{"formula": "MoW", "sg": "No. 65", "xc": "LDA (VWN)", "density of states within about 0.2 eV of the Fermi energy [states/eV per atom]": 0.547}
{"formula": "ZrCu", "sg": "No. 221", "case": "+1% axial strain in the [110] direction", "xc": "LAK", "density of states within about 0.2 eV of the Fermi energy [states/eV per atom]": 1.460, "Fermi-surface average of vF [10⁵ m/s]": 2.734}
{"formula": "rock-salt indium monotelluride", "case": "-2% axial strain in the [001] direction", "xc": "PBE+D3(BJ)", "density of states within about 0.2 eV of the Fermi energy [states/eV per atom]": 0.465, "Fermi-surface average of vF [10⁵ m/s]": 9.747, "uniaxial normal stress (compression negative) [GPa]": -1.991}
{"formula": "PdNiIn", "sg": "P4/nmm", "xc": "PBE", "density of states within about 0.2 eV of the Fermi energy [states/eV per atom]": 0.564}
{"formula": "TiWO₄", "sg": "No. 65", "case": "+0.8% axial strain in the [010] direction", "xc": "PBEsol", "density of states within about 0.2 eV of the Fermi energy [states/eV per atom]": 0.585, "strain-induced change in total energy [meV per atom]": 0.839, "uniaxial normal stress (compression negative) [GPa]": 3.342}
{"formula": "CrTiCN", "sg": "No. 160", "xc": "LDA", "remark": "not the ground state", "density of states within about 0.2 eV of the Fermi energy [states/eV per atom]": 0.738, "Fermi-surface average of vF [10⁵ m/s]": 2.059, "spin polarization near EF [%]": 36.27, "largest single-site spin moment (m_max) [μB]": 0.528}
{"formula": "yttrium palladium borocarbide (YPd₂B₂C)", "sg": "No. 139", "xc": "PBE", "density of states within about 0.2 eV of the Fermi energy [states/eV per atom]": 0.465}
{"formula": "MoW₄", "sg": "No. 69", "xc": "LDA (VWN)", "density of states within about 0.2 eV of the Fermi energy [states/eV per atom]": 0.519}
{"formula": "Sn₈AuAg", "sg": "No. 21", "xc": "LDA", "density of states within about 0.2 eV of the Fermi energy [states/eV per atom]": 0.464}
{"formula": "MnNi", "sg": "No. 123", "case": "lattice parameters set to IrMn values", "xc": "LDA (VWN)", "density of states within about 0.2 eV of the Fermi energy [states/eV per atom]": 1.088, "Fermi-surface average of vF [10⁵ m/s]": 3.130, "spin polarization near EF [%]": -3.94, "largest single-site spin moment (m_max) [μB]": 3.334}
{"formula": "In₄Au", "sg": "No. 68", "case": "biaxially strained by +1% in the (010) plane", "xc": "WC", "density of states within about 0.2 eV of the Fermi energy [states/eV per atom]": 0.393}
{"formula": "SnCdCa", "sg": "No. 189", "xc": "revPBE", "density of states within about 0.2 eV of the Fermi energy [states/eV per atom]": 0.118}
{"formula": "SnPbO₂S", "sg": "No. 123", "case": "lattice parameters set to BaSnO₂S values", "xc": "PBE", "remark": "doubtful", "density of states within about 0.2 eV of the Fermi energy [states/eV per atom]": 0.106}
{"formula": "HfTi2N3", "sg": "Immm", "case": "-1.2% uniaxial strain along [100]", "xc": "PBE", "density of states within about 0.2 eV of the Fermi energy [states/eV per atom]": 0.415, "strain-induced change in total energy [meV per atom]": 2.002, "uniaxial normal stress (compression negative) [GPa]": -4.966}
{"formula": "RuB2", "sg": "Pmmn", "xc": "PBE", "density of states within about 0.2 eV of the Fermi energy [states/eV per atom]": 0.221}
{"formula": "Ti₂Zr₂HfN₅", "sg": "No. 166", "xc": "LDA (VWN)", "density of states within about 0.2 eV of the Fermi energy [states/eV per atom]": 0.356}